MoSeTe (Pmn21) by rVV10 -> heat of formation -0.33 eV atom⁻¹
Hf, (10-10) film, about 11 Å thick, with Zr for the outermost Hf by DFT-PBE -> work function Φ 3.69 eV
Cu2InGaO4 (P-6m2), N substituting for O (site 4 of 4), 1 in 24 by DFT-PBE -> lattice constant a 3.188 Å, lattice constant c 23.29 Å, mean dopant–nearest-neighbour distance 1.802 Å, volume change per atom 0.106 %
BiAlNi2(100) surface (Pmn21), 3.9 Å thin film by DFT (LDA) -> E_surf 1.29 J/m2